DFT results

Nb2N (P-31m), Zr migration by the vacancy mechanism, on Nb's site, paired with a vacancy of Nb | PBEsol on r²SCAN geometries (remark: not checked against measurements; activation energies built on it missed their lab check) | migration barrier within the (001) plane 3.19 eV | upper bound on the 3D migration barrier 3.71 eV | energy of the highest solute–vacancy exchange transition state above the lowest-energy solute–vacancy pair 2.79 eV
ScAl (#221), vacancy-mediated migration of indium, Al-site substitutional–vacancy pair, vacancy also on the Al site | optB86b-vdW on r²SCAN geometries (remark: not checked against measurements; an upper bound; activation energies built on it missed their lab check) | 3D migration barrier 2.46 eV | energy of the highest solute–vacancy exchange transition state above the lowest-energy solute–vacancy pair 2.36 eV
TaN (#187), vacancy-mediated migration of tin, N-site substitutional–vacancy pair, vacancy also on the N site | optB86b-vdW on r²SCAN geometries (remark: not checked against measurements; a structure wasn't relaxed in its final electronic state; activation energies built on it missed their lab check) | migration barrier within the (001) plane 4.34 eV | upper bound on the 3D migration barrier 5.73 eV | energy of the highest solute–vacancy exchange transition state above the lowest-energy solute–vacancy pair 3.56 eV
TiSi (#62), vacancy-mediated migration of rhodium, on the Ti site, paired with a V_Ti, axes b < c < a | DFT-r2SCAN (remark: not checked against measurements; activation energies built on it missed their lab check) | Em along [010] 3.30 eV | upper bound on the 3D migration barrier 3.73 eV | energy of the highest solute–vacancy exchange transition state above the lowest-energy solute–vacancy pair 1.97 eV
cubic BN, V(B)-mediated Sc(B) diffusion, path: the lowest for long-range travel, charge -3 | DFT-PBEsol (remark: not checked against measurements) | Em 4.18 eV | migration volume ΔVm = ∂Em/∂P 0.2 Å3 | rate of change of the diffusion barrier with equibiaxial tensile strain in the (001) plane, lowest value over orientations -137 meV/% | dE_m/dε for in-plane biaxial strain, (001) plane (ε > 0 in tension, max. over orientations) 227 meV/% | min. dE_m/dε over orientations (uniaxial stress ∥ [110], tensile ε > 0) -206 meV/% | highest change in migration barrier per unit tensile strain over all orientations, uniaxial stress along [110] 220 meV/%
diffusion of the pair of substitutional Mo and a vacancy on Si sites in bulk MnP-type NiSi | RPBE (remark: not checked against measurements) | migration energy barrier 1.27 eV
diffusion of the interstitial N along the coincidence interface of tetragonal WSi2(110) with Ta-terminated WC-type TaN(0001), near-coincidence 4:9 cell, rotated through 0.2°, TaN layer under 3.1% and 2.3% in-plane strain | DFT-r2SCAN (remark: this method missed its lab check; an idealized interface) | Em along [-111] 2.42 eV | in-plane migration barrier perpendicular to [-111] 2.60 eV | minimum migration barrier over directions, relative to the bulk value 1.54 eV | migration barrier in the easiest direction minus the bulk's, plus the segregation energy -2.93 eV
Nb4N3 (#139), silicon diffusing interstitially | PBEsol on r²SCAN geometries (remark: not checked against measurements) | migration barrier within the (001) plane 3.66 eV | upper bound on the 3D migration barrier 4.08 eV | solution energy at the highest saddle point, relative to bulk Si 6.50 eV
diffusion of the interstitial N in bulk θ-CuAl2 | RPBE+D4 (remark: the same calculation in r2SCAN missed its lab check) | migration energy barrier 1.60 eV
W2C (#162), vacancy-mediated migration of tin, W-site substitutional–vacancy pair, vacancy also on the W site | PBEsol on r²SCAN geometries (remark: not checked against measurements; activation energies built on it missed their lab check) | migration barrier within the (001) plane 3.82 eV | upper bound on the 3D migration barrier 4.03 eV | energy of the highest solute–vacancy exchange transition state above the lowest-energy solute–vacancy pair 3.82 eV
diffusion of the pair of substitutional Cl and a vacancy on Ru sites along the Σ5 (310)[001] symmetric tilt grain boundary in CsCl-type RuAl | DFT-r2SCAN (remark: not checked against measurements) | Em along [001] 1.63 eV
IrAl (#221), vacancy-mediated migration of titanium, Ir-site substitutional–vacancy pair, vacancy also on the Ir site | PBEsol on r²SCAN geometries (remark: not checked against measurements; an upper bound; activation energies built on it missed their lab check) | 3D migration barrier 4.78 eV | energy of the highest solute–vacancy exchange transition state above the lowest-energy solute–vacancy pair 2.27 eV
Ta4N3 (#139), niobium diffusing interstitially, ordered-vacancy NaCl-type structure | RPBE on r²SCAN geometries (remark: not checked against measurements) | migration barrier within the (001) plane 1.88 eV | 3D migration barrier 2.47 eV | solution energy at the highest saddle point, relative to bulk Nb 10.37 eV
NbSi2 (#180), vacancy-mediated migration of osmium, Nb-site substitutional–vacancy pair, vacancy also on the Nb site | optB86b-vdW on r²SCAN geometries (remark: not checked against measurements; an upper bound; activation energies built on it missed their lab check) | Em along [001] 5.06 eV | upper bound on the 3D migration barrier 5.37 eV | energy of the highest solute–vacancy exchange transition state above the lowest-energy solute–vacancy pair 4.46 eV
TiSi2 (#70), vacancy-mediated migration of iridium, starting from Ir_Si + V_Si, lowest-energy pair with Ir moved to the Ti site, axes a < b < c | PBEsol on r²SCAN geometries (remark: not checked against measurements; activation energies built on it missed their lab check) | 3D migration barrier 1.45 eV | energy of the highest solute–vacancy exchange transition state above the lowest-energy solute–vacancy pair 1.49 eV
TiC (#225), gallium diffusing interstitially | PBEsol on r²SCAN geometries (remark: not checked against measurements) | 3D migration barrier 3.42 eV | solution energy at the highest saddle point, relative to bulk Ga 9.22 eV | energy cost of the true interstitial over the most stable form, where it replaces a host atom on its site 1.52 eV | direct interstitial hopping barrier (no intermediate substitutional configuration) 1.91 eV
RhAl (#221), vacancy-mediated migration of rhenium, Rh-site substitutional–vacancy pair, vacancy also on the Rh site | optB86b-vdW on r²SCAN geometries (remark: not checked against measurements; activation energies built on it missed their lab check) | 3D migration barrier 4.29 eV | energy of the highest solute–vacancy exchange transition state above the lowest-energy solute–vacancy pair 4.29 eV
zinc blende GaSb, sodium diffusing interstitially, path: the lowest for long-range travel, charge +1 | DFT-PBEsol (remark: not checked against measurements) | Em 0.87 eV | migration volume ΔVm = ∂Em/∂P 6.2 Å3 | strain derivative of the migration barrier for biaxial strain in the (001) plane (tensile positive) -20 meV/% | min. dE_m/dε over orientations (uniaxial stress ∥ [110], tensile ε > 0) -30 meV/% | highest change in migration barrier per unit tensile strain over all orientations, uniaxial stress along [110] 11 meV/%
RuTi (#221), vacancy-mediated migration of germanium, Ti-site substitutional–vacancy pair, vacancy also on the Ti site | DFT-r2SCAN (remark: not checked against measurements; an upper bound; activation energies built on it missed their lab check) | 3D migration barrier 2.71 eV | energy of the highest solute–vacancy exchange transition state above the lowest-energy solute–vacancy pair 1.88 eV
MoP (#187), vacancy-mediated migration of manganese, P-site substitutional–vacancy pair, vacancy also on the P site | RPBE on r²SCAN geometries (remark: not checked against measurements; an upper bound; activation energies built on it missed their lab check) | migration barrier within the (001) plane 1.70 eV | upper bound on the 3D migration barrier 3.28 eV | energy of the highest solute–vacancy exchange transition state above the lowest-energy solute–vacancy pair 0.71 eV
Ni2Al3 (#164), vacancy-mediated migration of osmium, Al-site substitutional–vacancy pair, vacancy also on the Al site | DFT-r2SCAN (remark: not checked against measurements; activation energies built on it missed their lab check) | migration barrier within the (001) plane 1.48 eV | upper bound on the 3D migration barrier 1.57 eV | energy of the highest solute–vacancy exchange transition state above the lowest-energy solute–vacancy pair 1.48 eV
Mo3Si (Pm-3n), Zn migration by the interstitial mechanism | optB86b-vdW on r²SCAN geometries (remark: not checked against measurements) | 3D migration barrier 1.06 eV | solution energy at the highest saddle point, relative to bulk Zn 6.86 eV
RhSi (Pnma), Ti migration by the vacancy mechanism, on Rh's site, paired with a vacancy of Rh, axes b < a < c | RPBE on r²SCAN geometries (remark: not checked against measurements; an upper bound; activation energies built on it missed their lab check) | Em along [010] 2.74 eV | in-plane (001) migration barrier, upper bound 2.77 eV | upper bound on the 3D migration barrier 3.00 eV | energy of the highest solute–vacancy exchange transition state above the lowest-energy solute–vacancy pair 2.74 eV
Al (#225), vacancy-mediated migration of osmium, Al-site substitutional–vacancy pair, vacancy also on the Al site | optB86b-vdW on r²SCAN geometries (remark: not checked against measurements) | 3D migration barrier 1.96 eV | energy of the highest solute–vacancy exchange transition state above the lowest-energy solute–vacancy pair 1.96 eV | solute–vacancy binding energy (positive = attractive) -0.05 eV
diffusion of the Ti vacancy along the Σ13 (510)[001] symmetric tilt grain boundary in rock-salt TiN | RPBE (remark: not checked against measurements) | Em along [001] 2.70 eV | Em along [1-50] 3.54 eV | minimum migration barrier over directions, relative to the bulk value -0.84 eV | migration barrier in the easiest direction minus the bulk's, plus the segregation energy -1.36 eV
TaB2 (#191), vacancy-mediated migration of manganese, Ta-site substitutional–vacancy pair, vacancy also on the Ta site | PBEsol on r²SCAN geometries (remark: not checked against measurements; an upper bound; activation energies built on it missed their lab check) | migration barrier within the (001) plane 5.21 eV | upper bound on the 3D migration barrier 7.20 eV | energy of the highest solute–vacancy exchange transition state above the lowest-energy solute–vacancy pair 2.01 eV
cubic GaP, arsenic diffusing interstitially, path: the lowest for long-range travel, charge +1 | DFT-PBEsol (remark: not checked against measurements) | Em 0.66 eV
Mo2C (Pbcn), In migration by the vacancy mechanism, on Mo's site, paired with a vacancy of Mo, axes a < c < b | RPBE on r²SCAN geometries (remark: not checked against measurements; activation energies built on it missed their lab check) | 3D migration barrier 3.09 eV | energy of the highest solute–vacancy exchange transition state above the lowest-energy solute–vacancy pair 0.93 eV
diffusion of the pair of substitutional Sb and a vacancy on Si sites along the coincidence interface of tetragonal MoSi2(110) with Si-terminated 3C-SiC(111), near-coincidence 4:9 cell, rotated through 0.1°, SiC layer under -2% and -2.3% in-plane strain | RPBE (remark: the same calculation in r2SCAN missed its lab check; an idealized interface) | Em along [-111] 1.78 eV | in-plane migration barrier perpendicular to [-111] 1.78 eV | minimum migration barrier over directions, relative to the bulk value 0.89 eV | migration barrier in the easiest direction minus the bulk's, plus the segregation energy -0.18 eV
W (Im-3m), Ca migration by the vacancy mechanism, on W's site, paired with a vacancy of W | RPBE on r²SCAN geometries (remark: not checked against measurements) | 3D migration barrier 1.84 eV | energy of the highest solute–vacancy exchange transition state above the lowest-energy solute–vacancy pair 0.35 eV | solute–vacancy binding energy (positive = attractive) 0.55 eV
Ti2AlN (#194), vacancy-mediated migration of rhodium, Al-site substitutional–vacancy pair, vacancy also on the Al site | optB86b-vdW on r²SCAN geometries (remark: not checked against measurements; activation energies built on it missed their lab check) | migration barrier within the (001) plane 0.80 eV | energy of the highest solute–vacancy exchange transition state above the lowest-energy solute–vacancy pair 0.68 eV
Ni2Si (#62), vacancy-mediated migration of iridium, Ni-site species + V_Ni pair, cell setting with b < a < c | optB86b-vdW on r²SCAN geometries (remark: not checked against measurements; activation energies built on it missed their lab check) | Em along [010] 1.35 eV | in-plane (100) migration barrier, upper bound 1.93 eV | upper bound on the 3D migration barrier 2.12 eV | energy of the highest solute–vacancy exchange transition state above the lowest-energy solute–vacancy pair 1.35 eV